Formula & Space group & System & Theory & Remark & Result \\
\hline
molybdenum & Im-3m & shear plane (112), shear direction [11-1], remaining stresses zero & r2SCAN meta-GGA & - & strain normal to the plane (at 1.4% shear strain) 0.2 %; strain normal to the plane (at 3.5% shear strain) 0.5 %; strain normal to the plane (at 7% shear strain) 1.3 %; strain normal to the plane (at 10.5% shear strain) 2.3 %; strain normal to the plane (at 14% shear strain) 3.3 %; strain normal to the plane (at 17.5% shear strain) 4.3 % \\
silicon & Fd-3m & ordered alloy with tin at a site fraction x = 1/16 on the silicon sublattice, Si$_{15}$Sn (F-43m), uncharged cell, pure shear stress on (111) along [11-2], other stresses zero & r2SCAN meta-GGA & - & strain normal to the plane (at 40.2% shear strain) -1.6 %; strain normal to the plane (at 42% shear strain) -1.6 % \\
Cu & Fm-3m & in biaxial tension in (110), equal strains in the plane, free along its normal & r2SCAN meta-GGA & - & strain normal to the plane (at 0.8% biaxial strain) -0.6 %; strain normal to the plane (at 2% biaxial strain) -1.5 %; strain normal to the plane (at 4% biaxial strain) -2.6 %; strain normal to the plane (at 6% biaxial strain) -3.5 % \\
aluminum nitride & P6$_{3}$mc & wurtzite phase, under pure shear stress on the (11-22) plane in the [-1-123] direction & r2SCAN meta-GGA & - & strain normal to the plane (at 21% shear strain) 3.6 %; strain normal to the plane (at 24.5% shear strain) 4.3 %; strain normal to the plane (at 26.2% shear strain) 4.7 %; strain normal to the plane (at 28% shear strain) 4.9 % \\
platinum & Fm-3m & shear plane (111), shear direction [11-2], remaining stresses zero & r2SCAN meta-GGA & a lower, probably false magnetic state was set aside; run without spin, though a magnetic state lies lower at the highest stress & strain normal to the plane (at 1.4% shear strain) 0.1 %; strain normal to the plane (at 2.4% shear strain) 0.2 %; strain normal to the plane (at 3% shear strain) 0.4 %; strain normal to the plane (at 3.5% shear strain) 0.5 %; strain normal to the plane (at 4.4% shear strain) 0.7 %; strain normal to the plane (at 5.2% shear strain) 1.0 % \\
lithium tantalate & R3c & LiNbO$_{3}$ structure, sheared on the (0001) plane in the [-1100] direction, all other stresses zero & r2SCAN meta-GGA & - & strain normal to the plane (at 1.4% shear strain) 0.0 %; strain normal to the plane (at 3.5% shear strain) 0.1 %; strain normal to the plane (at 7% shear strain) 0.3 %; strain normal to the plane (at 10.5% shear strain) 0.9 %; strain normal to the plane (at 14% shear strain) 1.6 % \\
NiAl & Pm-3m & in biaxial tension in (110), equal strains in the plane, free along its normal & r2SCAN meta-GGA & - & strain normal to the plane (at 12% biaxial strain) -8.9 %; strain normal to the plane (at 13% biaxial strain) -9.9 %; strain normal to the plane (at 14% biaxial strain) -11.2 % \\
lanthanum oxide & P-3m1 & A-type structure, in shear on (0001) along [-12-10], other stresses relaxed & r2SCAN meta-GGA & the indices depend on the axes' setting, which may be turned 180° about c from the usual one & strain normal to the plane (at 21% shear strain) 5.7 % \\
iridium & Fm-3m & shear plane (111), shear direction [-1-12], remaining stresses zero & r2SCAN meta-GGA & past the first instability in r2SCAN & strain normal to the plane (at 17.5% shear strain) 2.9 %; strain normal to the plane (at 19.1% shear strain) 3.5 %; strain normal to the plane (at 21% shear strain) 4.2 %; strain normal to the plane (at 24.5% shear strain) 5.6 % \\
zinc oxide & P6$_{3}$mc & wurtzite phase, under pure shear stress on the (0001) plane in the [2-1-10] direction & r2SCAN meta-GGA & - & strain normal to the plane (at 1.4% shear strain) 0.0 %; strain normal to the plane (at 3.5% shear strain) 0.0 %; strain normal to the plane (at 7% shear strain) 0.1 %; strain normal to the plane (at 10.5% shear strain) 0.2 %; strain normal to the plane (at 14% shear strain) 0.4 %; strain normal to the plane (at 17.5% shear strain) 0.4 % \\
cobalt disilicide & Fm-3m & C1 fluorite lattice, fully relaxed shear along [-1-12] on the (111) plane & r2SCAN meta-GGA & past the peak, where the crystal may have given way; past the first instability in r2SCAN & strain normal to the plane (at 42.9% shear strain) -8.8 % \\
aluminum & Fm-3m & sheared along [11-2] on (111) with all other stress components relaxed to a constant 2 GPa hydrostatic tension, stress and strain in excess of their hydrostatic values & r2SCAN meta-GGA & past the first instability in r2SCAN & strain normal to the plane (at 17.5% shear strain) 2.6 %; strain normal to the plane (at 19.2% shear strain) 3.0 %; strain normal to the plane (at 21% shear strain) 3.5 %; strain normal to the plane (at 24.5% shear strain) 4.2 % \\
GaN & P63mc & wurtzite structure, in biaxial tension in (0001), equal strains in the plane, free along its normal & r2SCAN meta-GGA & - & strain normal to the plane (at 12% biaxial strain) -5.8 %; strain normal to the plane (at 14% biaxial strain) -7.7 %; strain normal to the plane (at 15% biaxial strain) -9.6 %; strain normal to the plane (at 15.2% biaxial strain) -10.7 %; strain normal to the plane (at 16% biaxial strain) -20.7 % \\
tantalum nitride & Fm-3m & shear plane (111), shear direction [11-2], remaining stresses zero & r2SCAN meta-GGA & in r2SCAN the structure is unstable, or nearly so, even before it's strained & strain normal to the plane (at 1.4% shear strain) 0.0 %; strain normal to the plane (at 3.5% shear strain) 0.0 %; strain normal to the plane (at 7% shear strain) 0.4 %; strain normal to the plane (at 8.8% shear strain) 0.9 %; strain normal to the plane (at 9.6% shear strain) 1.3 %; strain normal to the plane (at 10.5% shear strain) 1.9 % \\
ruthenium aluminide & Pm-3m & (110)[001] shear at a constant hydrostatic pressure of 4 GPa, other stress components relaxed, stress and strain relative to the hydrostatic state & r2SCAN meta-GGA & run without spin, though a magnetic state lies lower at the highest stress & strain normal to the plane (at 1.4% shear strain) 0.0 %; strain normal to the plane (at 3.5% shear strain) 0.2 %; strain normal to the plane (at 7% shear strain) 0.7 %; strain normal to the plane (at 10.5% shear strain) 1.5 %; strain normal to the plane (at 14% shear strain) 2.4 %; strain normal to the plane (at 17.5% shear strain) 3.6 % \\
nickel monosilicide & Pnma & MnP structure with b < a < c, under (010) biaxial tension, equal in-plane strains, zero out-of-plane normal stress & r2SCAN meta-GGA & - & strain normal to the plane (at 4% biaxial strain) -6.5 %; strain normal to the plane (at 6% biaxial strain) -9.8 %; strain normal to the plane (at 8% biaxial strain) -13.0 %; strain normal to the plane (at 10% biaxial strain) -15.4 %; strain normal to the plane (at 12% biaxial strain) -17.3 %; strain normal to the plane (at 14% biaxial strain) -18.9 % \\
silica & P3$_{1}$21 & α-quartz form, balanced biaxial tensile strain parallel to (11-20), with Poisson relaxation along the normal & r2SCAN meta-GGA & - & strain normal to the plane (at 16% biaxial strain) -10.3 %; strain normal to the plane (at 18% biaxial strain) -12.3 %; strain normal to the plane (at 20% biaxial strain) -14.3 %; strain normal to the plane (at 22% biaxial strain) -16.3 %; strain normal to the plane (at 24% biaxial strain) -18.2 % \\
AlAs & F-43m & in shear on (111) along [11-2], other stresses relaxed & r2SCAN meta-GGA & - & strain normal to the plane (at 21% shear strain) -0.3 %; strain normal to the plane (at 24.5% shear strain) -0.5 %; strain normal to the plane (at 28% shear strain) -0.8 %; strain normal to the plane (at 31.5% shear strain) -1.1 %; strain normal to the plane (at 35% shear strain) -1.5 %; strain normal to the plane (at 38.5% shear strain) -2.0 % \\
tungsten disilicide & I4/mmm & C11b crystal, (110)[1-11] shear loading, hydrostatic confining pressure held at 8 GPa, other stresses relaxed, stress and strain exclude the hydrostatic preload & r2SCAN meta-GGA & - & strain normal to the plane (at 1.4% shear strain) 0.0 %; strain normal to the plane (at 3.5% shear strain) 0.1 %; strain normal to the plane (at 7% shear strain) 0.4 %; strain normal to the plane (at 10.5% shear strain) 0.8 %; strain normal to the plane (at 14% shear strain) 1.4 %; strain normal to the plane (at 17.5% shear strain) 2.1 % \\
rhodium & Fm-3m & sheared along [11-2] on (111) with all other stress components relaxed to a constant 2 GPa hydrostatic tension, stress and strain in excess of their hydrostatic values & r2SCAN meta-GGA & - & strain normal to the plane (at 1.4% shear strain) 0.0 %; strain normal to the plane (at 3.5% shear strain) 0.1 %; strain normal to the plane (at 7% shear strain) 0.4 %; strain normal to the plane (at 10.5% shear strain) 0.8 %; strain normal to the plane (at 12.2% shear strain) 1.1 %; strain normal to the plane (at 14% shear strain) 1.5 % \\
W & Im-3m & in shear on (123) along [-1-11], other stresses relaxed & r2SCAN meta-GGA & - & strain normal to the plane (at 1.4% shear strain) 0.0 %; strain normal to the plane (at 3.5% shear strain) 0.0 %; strain normal to the plane (at 7% shear strain) 0.2 %; strain normal to the plane (at 10.5% shear strain) 0.6 %; strain normal to the plane (at 14% shear strain) 1.1 %; strain normal to the plane (at 17.5% shear strain) 1.7 % \\
carbon & P6$_{3}$/mmc & graphitic lattice, [1-100] shear loading on (0001), otherwise stress-free & r2SCAN+rVV10 & - & strain normal to the plane (at 1.4% shear strain) 0.0 %; strain normal to the plane (at 3.5% shear strain) 0.1 %; strain normal to the plane (at 5.2% shear strain) 0.1 %; strain normal to the plane (at 6.1% shear strain) 0.2 %; strain normal to the plane (at 6.6% shear strain) 0.2 % \\